DFT results

crystal, system, method, remark, IIR per cell (E ⊥ surface) [km/mol]
α-cristobalite SiO2(101) with 4.9 single silanols per nm², "band of the skeletal bend at C bonded to three C and Hf (mixed with the C-C stretch of CH3 bonded to C; the higher in wavenumber of 2 such; 2 modes per cell) at the reacting site after the step O-H* + Hf(MeCp)2Me(OMe) → O-Hf(MeCp)Me(OMe)* + MeCpH, 1.6 nm² cell", rev-vdW-DF2, not checked against measurements; the product may have lower forms, 0.8